Calculated properties

HSE06 gives La2WN4 [Fddd] a computed band gap of 2.41 eV.

r2SCAN+D3(BJ) predicts that In3Ga3SeS2Te3 [P1] has a computed band gap of 0.86 eV.